DFT results

| compound | symmetry | case | method | remark | result |
|---|---|---|---|---|---|
| TaNbBi2P2 | Pm | - | SevenNet-l3i5 (machine-learned potential) | doubtful: it relaxed to a cell whose proportions differ from the given one's by over 8%; without LO-TO splitting | top zone-centre optical mode 361 cm^-1 |
| MnNi<sub>3</sub>S<sub>4</sub> | P-43m, cubic | - | hybrid DFT (HSE06) | - | D(E) averaged from about 0.2 eV below to about 0.2 eV above E<sub>F</sub> 0.300 states/eV per atom |
| CdHgZn<sub>2</sub>Te<sub>2</sub>Se<sub>2</sub> | P1, triclinic | - | DFT (r2SCAN) | - | calculated minimum direct band gap 0.810 eV |
| NiPtAl2 | P4/mmm | - | vdW-DF2 | - | D(E) averaged from about 0.2 eV below to about 0.2 eV above E<sub>F</sub> 0.430 states/eV per atom; average Fermi velocity 6.669 10⁵ m/s |
| Ga4AlN2As3 | R3m | at 10 GPa | rMS-RPBEl | - | average volume per atom 16.4 Å3/atom |
| SnZnSSe | P3m1, trigonal | under biaxial strain of +3% in the (0001) plane | r²SCAN+rVV10 | - | ε<sub>zz</sub> (z normal to the (0001) plane) -2.401 % |
| Nb<sub>6</sub>Mg<sub>3</sub>Ag | Amm2, orthorhombic | - | PET-OMat-S (machine-learned potential) | - | lowest Γ-point phonon frequency excluding acoustic modes (imaginary reported as negative) 65.96 cm^-1 |
| CuCo5 | Cmmm | +2.25% biaxial strain in the (100) plane, other dimensions held | MEAM (force field) | - | strain energy 13.11 meV/atom; ⟨σ<sub>∥</sub>⟩ (tension positive) 6.489 GPa |
| MgTe | R3m, rhombohedral | - | PBE0-1/3 | - | bulk modulus B 38 GPa |
| TiWCSi | R3m, rhombohedral | - | MACE-MPA-0 (machine-learned potential) | - | lowest Γ-point phonon frequency excluding acoustic modes (imaginary reported as negative) 134.0 cm^-1 |
| Zr2NiAu | Pmc21 | - | MACE-MPA-0 (machine-learned potential) | without LO-TO splitting | top zone-centre optical mode 166 cm^-1 |
| BiPO<sub>4</sub> | Cmcm, orthorhombic | - | DFT (r2SCAN) | - | median photon energy of the optical transitions 7.987 eV |
| Cs<sub>3</sub>RbOI<sub>2</sub> | Immm, orthorhombic | - | PBE0 | - | calculated E<sub>gap</sub> 2.69 eV |
| MnFeRhGe | F-43m, cubic | - | hybrid DFT (HSE06) | doubtful: it includes the strain energy of another functional's geometry | E<sub>form</sub> -0.15 eV per atom |
| LaCoNb2O7Br | P4/mmm | -1.5% biaxial strain in the (001) plane | TASK | - | magnetization M 0.25 μB per atom |
| ordered ScAs<sub>0.5</sub>Sb<sub>0.5</sub> | R-3m, rhombohedral | - | DFT (PBEsol) | - | E<sub>form</sub> -1.18 eV per atom |
| TaAs | I4<sub>1</sub>md, tetragonal | strained +5.4% in shear between [110] and [001] | DFT (LDA) | - | strain energy 14.34 meV/atom; shearing stress 5.329 GPa |
| double perovskite Sr<sub>2</sub>FeNbO<sub>6</sub> | I4/m, tetragonal | - | vdW-DF2 | not the ground state | highest spin magnetic moment among all atomic sites 4.031 μB |
| MgTl<sub>2</sub>CdF<sub>6</sub> | P4/mmm, tetragonal | at a pressure of 3 GPa | HSE06+BSE | - | index of refraction at 589 nm (excitons included) 1.937 |
| W<sub>4</sub>Cr<sub>9</sub> | R-3m, rhombohedral | - | DFT (r2SCAN) | - | a-axis length 4.721 Å; unit-cell edge length c 25.99 Å; crystallographic density D<sub>x</sub> 11.95 g/cm³; ⟨d<sub>NN</sub>⟩ 2.449 Å; shortest bond length from W to its first coordination sphere 2.687 Å; maximum first-shell bond length around tungsten 2.953 Å |
| Ir<sub>2</sub>Si | I4/mmm, tetragonal | at the lattice parameters of Pt<sub>2</sub>Si | DFT (PBEsol) | - | bulk modulus B 223 GPa |
| Sc<sub>4</sub>ZnAuAg<sub>6</sub> | I4mm, tetragonal | - | DFT (PBEsol) | - | E<sub>form</sub> -0.41 eV per atom |
| pyrochlore Y<sub>2</sub>V<sub>2</sub>O<sub>7</sub> | - | at a pressure of 3 GPa | DFT (r2SCAN) | - | magnetization M 0.18 μB per atom |
| Zr<sub>3</sub>TiPt<sub>4</sub>Pd<sub>8</sub> | I4/mmm, tetragonal | - | hybrid DFT (HSE06) | - | average volume per atom 15.7 Å3/atom |
| Na<sub>2</sub>FeH<sub>4</sub> | I4/mmm, tetragonal | - | optB86b-vdW | - | D(E) averaged from about 0.2 eV below to about 0.2 eV above E<sub>F</sub> 0.501 states/eV per atom; spin polarization near E<sub>F</sub> -80.80 % |
| InAl<sub>3</sub>As<sub>3</sub>P | Amm2, orthorhombic | - | PBE0 | - | onset energy of strong light absorption (abs. coeff. 10/μm) 3.742 eV; reflectivity at 589 nm 24.01 %; real refractive index (589 nm) 2.921; extinction coefficient at 589 nm 0.000; real refractive index (193 nm) 2.132; extinction coefficient at 193 nm 2.991 |
| B5AlN4P2 | R3 | - | DFT (r2SCAN) | - | conduction-band effective mass 0.68 mₑ |
| Ir<sub>2</sub>RhS<sub>8</sub> | P-1, triclinic | - | rMS-RPBEl | - | D(E) averaged from about 0.4 eV below to about 0.4 eV above E<sub>F</sub> 0.312 states/eV per atom |
| LiH<sub>3</sub>NBr | P2<sub>1</sub>, monoclinic | - | rSCAN | - | conduction-band effective mass 0.43 mₑ |
| PdF<sub>2</sub> | Fm-3m, cubic | - | DFT (LDA) | - | D(E) averaged from about 0.2 eV below to about 0.2 eV above E<sub>F</sub> 1.708 states/eV per atom; average Fermi velocity 1.846 10⁵ m/s; energy relative to the rutile phase 198.0 meV/atom |
| SrPtSn<sub>3</sub> | I4mm, tetragonal | - | DFT (LDA) | doubtful: it includes the strain energy of another functional's geometry | E<sub>form</sub> -0.65 eV per atom |
| C<sub>8</sub>H<sub>8</sub>I<sub>4</sub> | P2<sub>1</sub>/c, monoclinic | under uniaxial strain of +3% in the [010] direction | r²SCAN+D3(BJ) | - | a-axis length 6.803 Å; cell length b 13.53 Å; unit-cell edge length c 8.497 Å; crystallographic density D<sub>x</sub> 3.273 g/cm³; ⟨d<sub>NN</sub>⟩ 1.345 Å; shortest bond length from I to its first coordination sphere 2.107 Å |